Simulation summary

A sheet of FeS (P4/nmm) (1 layer) was studied in r2SCAN+rVV10, where its formation energy equals -0.29 eV atom⁻¹.